{"compound": "ordered Ni2In1.5Al1.5", "space_group": "P2/m, No. 10", "system": "uniaxially strained by +2.4% along [100]", "method": "MACE-MPA-0 (machine-learned potential)", "V/N [Å³/atom]": 16.2}
{"compound": "MoCrB2", "space_group": "I41md", "method": "MACE-MPA-0 (machine-learned potential)", "V/N [Å³/atom]": 9.4}